formula, symmetry, system, method, remark, maximum zone-center phonon frequency (no LO-TO splitting) [cm^-1]
LiScIrSb, F4̄3m, -, PBEsol, without LO-TO splitting, 373
ordered Mo₀.₇₅W₀.₂₅O₃, Cm, -2.4% isotropic strain within the (001) plane, PBEsol, without LO-TO splitting, 1045
Al₆P₅As, C222, +2.4% uniaxial deformation along [010], PBEsol, without LO-TO splitting, 444
Y₂CuGa, P4/mmm, -, MACE-MPA-0 (machine-learned potential), without LO-TO splitting, 153
Ca2ScIO6, R3, -, PBEsol, without LO-TO splitting, 647
Hf2CSe, R-3m, -, PET-MAD-S 1.6 (machine-learned potential), without LO-TO splitting, 578
Ga2AlN3, I-4m2, -1.6% uniaxial strain along [110], PBEsol, without LO-TO splitting, 740
2H-tantalum ditelluride, P6₃/mmc, -, r²SCAN+rVV10, without LO-TO splitting, 218